DFT results

HfTi2CN2 [No. 44] by PET-MAD-S 1.6 (machine-learned potential) => V/N 11 Å^3/atom
Fe2Co2PdNi3 [Pmm2], +1% biaxial strain in the (001) plane by MACE-MPA-0 (machine-learned potential) => energy relative to the unstrained structure 1.732 meV atom⁻¹, average of the two in-plane principal stresses (tension taken as positive) 2.251 GPa
TiSi3C4 [No. 156], ε_biax = -0.8% in the (0001) plane by DFT-PBEsol => V/N 11 Å^3/atom
W2MgCaS8 [No. 82] by DFT-PBEsol => effective mass of electrons 0.68 m_0